In experiments on bulk HfO2 (phase not stated), the smallest direct gap is 5.9 eV. Within HSE06@PBE, the (100) surface plane of HfO2 (space group P4_2/nmc) (5.3 Å thick film) is found to have a calculated smallest direct gap of 4.248 eV.

Within LDA, a 2D form of Ga2TeSe (space group P3m1) (1L nanosheet) (remark: doubtful) is found to have an ionization potential of 5.27 eV.

Within r²SCAN, the (010) surface plane of SnSi5 (space group Imm2) (hydrogen-terminated film, 5.9 Å thick) is found to have a surface energy referenced to the bulk and molecular H2 of 0.143 J/m^2.

The (010) surface plane of BiSbSeTe2 (space group Cm) (4.2 Å thick film) was studied in LAK, where its calculated E_g equals 1.50 eV.

The (001) surface plane of TiGe2O6 (space group C2) (17.3 Å thick film) was studied in LDA, where its CBM depth below vacuum equals 4.68 eV.

Within GGA-PBE, the (11-20) surface plane of MgFeB4 (space group P6/mmm) (6.0 Å thick film) is found to have an average DOS within approximately ±0.2 eV of the Fermi level of 0.343 states/eV per atom, a spin polarization near the Fermi level of -18.74 % and a largest local spin magnetic moment μ_spin of 0.894 Bohr magnetons.

Within PET-MAD-S 1.6 (machine-learned potential), SrHfSbBi (space group R3m) is found to have a lowest zone-centre optic mode frequency (negative when imaginary) of 89.69 1/cm.

A 2D form of Pt2TeSSe2 was studied in GGA-PBEsol, where its a-axis lattice constant equals 3.715 Å, its nearest-neighbor distance averaged over all atoms equals 2.465 Å, its thickness d from the bottommost to the topmost atom equals 2.866 Å, its average distance from S to its 3 nearest neighbors equals 2.392 Å and its average distance from Te to its 3 nearest neighbors equals 2.634 Å.